First-principles data

zirconium molybdenum silicide ZrMoSi (Pnma) by vdW-DF3-opt1 => calculated E_gap 0.0 eV
RuNiCu (Imm2), at 2.5 GPa by DFT (r2SCAN) => average volume per atom 12 Å³ per atom